First-principles data

Task: estimate the r2SCAN result for Zn2SnSeS3 (space group Cm, monoclinic).
Answer: electron band mass 0.21 m_0

Q: What does HSE06 give for MgCu2SiSTe3 (space group Cm, monoclinic)?
A: The hole effective mass (harmonic mean over directions) is 0.359 m_0.

Q: What does r2SCAN give for Ti3TaCu2 (space group P4/mmm)?
A: The Poisson's ratio from the Hill-averaged bulk and shear moduli is 0.409, the aggregate compressional wave velocity V_P is 4.735 km s⁻¹, the transverse elastic wave velocity in the polycrystal is 1.860 km s⁻¹ and the θ_D from the mean sound velocity is 252.1 K.

Q: What does HSE06 give for the (010) facet of CoNi (space group Pnma, orthorhombic) (7.9 Å thick)?
A: The calculated energy gap is 0.00 eV.

Q: What does r2SCAN give for the (001) facet of tetragonal CsO2 (17.9 Å thick)?
A: The surface energy per unit area is 0.14 J/m².

Task: estimate the PBEsol result for the (10-10) facet of Nb3V3Pt2 (space group R32, rhombohedral) (8.1 Å thick).
Answer: calculated energy gap 0.00 eV

Task: estimate the PBEsol result for Si substituting for As (site 1 of 3) in Pb2As3O6Br (space group P21/m) (1 in 12) (remark: doubtful: differences from other cells or methods may come from unequal k-meshes, smearings or other settings).
Answer: maximum local spin moment 0.134 Bohr magnetons

Task: estimate the r2SCAN result for Cu_Au[0] in AuCu4Si (space group C2/m, monoclinic) (supercell of 24 atoms) (remark: doubtful).
Answer: near-Fermi-level density of states (DOS, window half-width ≈ 0.4 eV) 0.337 states/eV per atom

Q: What does LDA give for TaNbCrRu (space group P4mm, tetragonal)?
A: The near-Fermi-level density of states (DOS, window half-width ≈ 0.2 eV) is 0.446 states/eV per atom and the average v_F is 3.596 10⁵ m/s.

Task: estimate the r2SCAN result for Va_Ga[0] in In6Ga (space group C2/m, monoclinic) (supercell of 28 atoms).
Answer: near-Fermi-level density of states (DOS, window half-width ≈ 0.4 eV) 0.467 states/eV per atom

Q: What does HSE06 give for the (100) facet of Ti2Si (space group I4/mcm, tetragonal) (15.2 Å thick)?
A: The calculated energy gap is 0.00 eV.

Q: What does HSE06 give for the (100) facet of HfCoSi (space group P4/nmm, tetragonal) (11.1 Å thick) (remark: doubtful: it includes the strain energy of another functional's geometry)?
A: The surface energy per unit area is 2.67 J/m².

Q: What does PBEsol give for NbRh2Pt (space group P4/mmm, tetragonal)?
A: The near-Fermi-level density of states (DOS, window half-width ≈ 0.4 eV) is 0.573 states/eV per atom.

Q: What does AM05 give for Va_Ga[0] in PdGaF6 (space group P-1, triclinic) (pure-element reservoirs, 32-atom supercell) (remark: doubtful: it includes the strain energy of another functional's geometry)?
A: The formation energy E_f is 7.31 eV.

Task: estimate the r2SCAN result for TiTaWRu (space group P4mm, tetragonal).
Answer: cell parameter a 3.149 Å and cell length c 6.348 Å

Task: estimate the r2SCAN result for Ag_Zn in Fe2ZnAl (space group I-4m2, tetragonal) (1/9 substitution).
Answer: near-Fermi-level density of states (DOS, window half-width ≈ 0.4 eV) 0.521 states/eV per atom, near-E_F spin polarization -44.90 %, net spin magnetic moment per cell 45.33 Bohr magnetons and maximum local spin moment 2.724 Bohr magnetons

Q: What does r2SCAN give for C_i[0] in Zr4AlC3 (space group P63/mmc, hexagonal) (supercell of 48 atoms)?
A: The near-Fermi-level density of states (DOS, window half-width ≈ 0.4 eV) is 0.233 states/eV per atom.

Task: estimate the MGGAC result for Ga substituting for Al in Hf2Ta2AlC3 (space group P63/mmc) (25% Ga).
Answer: near-Fermi-level density of states (DOS, window half-width ≈ 0.4 eV) 0.250 states/eV per atom

Task: estimate the HSE06 result for the (110) facet of CoNi2B (space group Cmcm, orthorhombic) (12.9 Å thick).
Answer: near-Fermi-level density of states (DOS, window half-width ≈ 0.2 eV) 0.278 states/eV per atom, near-E_F spin polarization -8.63 % and maximum local spin moment 2.144 Bohr magnetons

Task: estimate the PBEsol result for a slab cut parallel to the (100) plane of TiCo2Al (film thickness ~9 Å, plane indexed on the ordered lattice, Ga replacing the outermost Al atoms) (remark: doubtful: the cells may be in different spin or electronic states, so their differences needn't come from the stated change).
Answer: near-Fermi-level density of states (DOS, window half-width ≈ 0.2 eV) 0.845 states/eV per atom

Task: estimate the HSE06 result for a slab cut parallel to the (010) plane of MoRuNi (thickness: approx. 8 Å, indexing: ordered cell).
Answer: calculated energy gap 0.00 eV

Q: What does HSE06 give for the (100) facet of Li5CuO4 (space group C2/m, monoclinic) (8.9 Å thick)?
A: The calculated minimum direct band gap is 2.436 eV.

Q: What does PBEsol give for Pb_Al (next to 6 Al and 8 Ru) in Ru3CuAl4 (space group Pmmm, orthorhombic) (1/16 substitution)?
A: The near-Fermi-level density of states (DOS, window half-width ≈ 0.4 eV) is 0.309 states/eV per atom.

Q: What does optB86b-vdW give for As substituting for Bi in YbAgBi (space group P63mc) (1 in 12) (remark: doubtful)?
A: The near-Fermi-level density of states (DOS, window half-width ≈ 0.4 eV) is 0.113 states/eV per atom.